Calculated properties

We ran ωB97M-V//ωB97X-D3(BJ) on the gas-phase electron-impact dissociative ionization SH + e⁻ → H⁺ + S + 2e⁻ (remark: not checked against measurements) and found that its thermodynamic threshold (T = 0 K) is 17.13 eV. We ran DFT-PBEsol on rutile TiO2 with 1 Ti replaced by Al and 1 by V in a supercell of 8 formula units (most stable configuration found, cell and ions fully relaxed, P1 symmetry, ideal rutile axes (a ≤ b)) (remark: not checked against measurements; the cell is polar, so this may be a frozen ferroelectric's response; undoped rutile TiO2 comes out much too soft; includes local shifts around the defects) and found that its P_ion (formal charges) is 12.2 μC cm⁻².